With HSE06-D3(BJ)//r2SCAN+rVV10, we obtain for the reaction O-H* + GeCl4 + pyridine → O-GeCl3* + pyridine·HCl (first ligand exchange) on OH-terminated α-cristobalite SiO2(101) with 4.9 OH nm⁻² as single silanols (periodic cell with a 1.63 nm² cross section) (remark: r2SCAN+rVV10 missed its lab check on barriers) a reaction barrier with respect to the adsorbed initial state of 0.51 eV, an E_TS relative to the separated reactants of -0.96 eV, a reverse reaction barrier, measured from an intermediate of 0.88 eV and an overall activation energy (maximum energy increase from any state to any later state, including desorption) of 1.42 eV.